First-principles data

A defect pair of chlorine at the carbon position and oxygen at an interstitial site (Cl(C)–O(i)) in 4H-SiC in P63mc (4H polytype, charge 0, spin 1/2, on the quasi-cubic site of C, about Cs symmetry, nucleus: C with 4 Si at 1.87 to 1.89 Å, 4.34 Å from the atom with the most spin, mean of 2 alike) was studied in HSE06, where its ¹³C isotropic hyperfine parameter a_iso equals 32.0 MHz, its ¹³C anisotropic hyperfine parameter b (A∥ = a + 2b) equals 1.07 MHz, its ∫(ρ↑ − ρ↓) dV over the atom's Voronoi cell equals 0.014 electrons, its Ns↑ − Ns↓ in the atom's PAW sphere equals 0.004 electrons and its PAW-sphere p spin population of the atom equals 0.006 electrons. Copper on a lattice site (Cu(C)) in diamond (C) (charge -1, spin 1, about C2v symmetry, nucleus: C with 3 C at 1.47 to 1.50 Å and 1 Cu at 1.77 Å, 1.77 Å from the atom with the most spin, mean of 2 alike) was studied in PBEsol on HSE06 geometries, where its ¹³C isotropic hyperfine parameter a_iso equals 3.24 MHz, its ¹³C anisotropic hyperfine parameter b (A∥ = a + 2b) equals 7.57 MHz and its ∫(ρ↑ − ρ↓) dV over the atom's Voronoi cell equals 0.125 electrons.